{"formula": "Re3N", "sg": "P-6m2", "xc": "LAK", "remark": "not checked against measurements", "Fermi surface area summed over both spins [Å⁻²]": 35.6, "mean Fermi velocity [×10⁵ m/s]": 6.86, "density of states at the Fermi level [states/(eV atom)]": 0.407}
{"formula": "CaPt2Ge2", "sg": "P4/nmm", "xc": "TASK", "remark": "not checked against measurements; the lattice has imaginary phonons at 295 K in one or more functionals", "Fermi surface area summed over both spins [Å⁻²]": 22.1, "mean Fermi velocity [×10⁵ m/s]": 7.24, "density of states at the Fermi level [states/(eV atom)]": 0.369}
{"formula": "CrB-type CaSi", "sg": "Cmcm", "xc": "TASK", "remark": "not checked against measurements", "Fermi surface area summed over both spins [Å⁻²]": 7.91, "mean Fermi velocity [×10⁵ m/s]": 5.00, "density of states at the Fermi level [states/(eV atom)]": 0.272}